DFT results

Formula	Symmetry	Case	Method	Remark	Result
intermetallic LaRh₄Sn₆	I-42m	(001) slab, 9.6 Å film	r2SCAN+SOC	-	density of states within about 0.2 eV of the Fermi energy 0.489 states/eV per atom
intermetallic Ti₂V₄W₃	P-3m1	(11-20) slab, 8.7 Å film	r2SCAN+D3(BJ)	-	density of states within about 0.2 eV of the Fermi energy 1.385 states/eV per atom
In₂Al₅AsSb₆	Imm2	neutral antisite In on the Al sublattice (site 2 of 5), 28-atom cell, from the pure elements	MACE-MPA-0 (machine-learned potential)	-	ΔEf 0.15 eV
intermetallic BaCuSn₃	I4mm	(100) slab, 7.3 Å film	GGA-PBEsol	doubtful	density of states within about 0.2 eV of the Fermi energy 0.552 states/eV per atom
Mg3Hf3Zr	P63/m	neutral Hf vacancy, 28-atom cell	r²SCAN	-	average outward breathing displacement of the defect's nearest neighbours -0.009 Å; maximum change in position of a host atom 0.201 Å
PbFCl-type NdSeF	-	(100) slab, 4.0 Å film	HSE	-	ionisation energy 6.52 eV
reidite (ZrSiO4)	I41/a	Fe substituting for Zr, 1 in 8	r2SCAN+rVV10	-	total magnetic moment per cell 6 Bohr magnetons; maximum site-projected spin moment 4.154 Bohr magnetons
intermetallic RhPt	R-3m	(10-11) slab, 4.7 Å film	HSE	-	work function φ 5.46 eV
V₅Se₂S₂	C2/m	(001) slab, 6.4 Å film	LDA	-	density of states within about 0.2 eV of the Fermi energy 0.855 states/eV per atom; spin polarization near EF 32.70 %; maximum site-projected spin moment 1.534 Bohr magnetons
intermetallic V₂Mo₃	R-3m	-	r²SCAN	-	density of states within about 0.4 eV of the Fermi energy 0.625 states/eV per atom
intermetallic V₃Ru	Fm-3m	(110) slab, 8.4 Å film	r2SCAN+SOC	-	surface energy γ 3.02 J m-2
NaCoNi2O6	C2/m	(100) surface, 9.3 Å film	r2SCAN+rVV10	-	ionisation energy 6.77 eV
intermetallic CaY₂Al₉	R-3m	Hf-for-Ca substitution, 1 in 4	PET-OMAD-S (machine-learned potential)	-	substitution energy E_sub 0.89 eV
Zr3Au2Zn4	C2/m	(001) surface, 7.0 Å film	r2SCAN+SOC	-	density of states within about 0.2 eV of the Fermi energy 0.630 states/eV per atom
Rh2CoSe6	-	(100) film, about 9 Å thick (on the ordered crystal's own axes)	HSE	-	work function φ 5.16 eV
intermetallic Y₈RuCu₂	C2/m	-	MACE-MPA-0 (machine-learned potential)	-	incompressibility 63 GPa